1. bare α-quartz SiO2(0001), closed by siloxane bridges, etch step (*O)4Si + HF(g) + NH3(g) → (*O)3SiF + *OH + NH3(g) (HF breaking the Si-O back bond, with NH3 as the proton's relay), in-plane cell area of 1.44 nm²: rev-vdW-DF2//r2SCAN+rVV10 (remark: not checked against measurements) simultaneous adsorption energy of both reactant molecules (below zero when bound) -0.92 eV, energy of the separated products relative to the separated reactants for the best site found -1.07 eV